| crystal | system | theory | Bader charge of the B atom in charge state -2 [e] |
|---|---|---|---|
| aluminum antimonide | B interstitial defect | r²SCAN+rVV10 | -2.23 |